Within r²SCAN, Ga on Ge's site next to Sb on Ge's site in rutile GeO2 (P42/mnm) (charge 0, atom: Ga with 6 O at 1.90 to 1.97 Å, part of the defect) is found to have a QTAIM atomic charge of Ga in the ground state of 2.04 e.

Within r²SCAN on r²SCAN+rVV10 geometries, a surface Ga atom (bonded to H and 3 N; 0.2 Å above the adsorbate-free surface's top heavy atom) beside the adsorbed product of the step H2 → H* + H* (H2 dissociates at a bond to H) on clean (10-10)-oriented GaN surface (adsorbed at an areal density of 1.01/nm²) (remark: the product may have lower forms) is found to have an atoms-in-molecules (AIM) charge on Ga in the ground state of 1.46 e and a Ga Bader charge (core-hole state, incl. hole charge) of 1.78 e.

Ge on Ga's site next to Mg on Ga's site in beta-Ga2O3 (C2/m) (charge 0, on the Ga site with 4 O at 1.84 to 1.87 Å and the Ga site with 6 O at 1.94 to 2.07 Å) was studied in r²SCAN, where its atoms-in-molecules (AIM) charge of one gallium atom 4.5 Å from the defect's center equals 2.00 e.

A Se dopant on an As site next to a Ga antisite on the As site in cubic GaAs (q = -1) was studied in r²SCAN, where its atoms-in-molecules (AIM) charge of one gallium atom 1.5 Å from the defect's center equals 0.47 e, its atoms-in-molecules (AIM) charge of one gallium atom 2.0 Å from the defect's center equals -0.05 e, its q_Bader(Ga) averaged over 2 atoms 3.1 Å from the defect center equals 0.45 e, its q_Bader(Ga) averaged over 2 atoms 3.2 Å from the defect center equals 0.71 e, its atoms-in-molecules (AIM) charge of one arsenic atom 3.5 Å from the defect's center equals -0.66 e and its atoms-in-molecules (AIM) charge of one gallium atom 4.2 Å from the defect's center equals 0.44 e.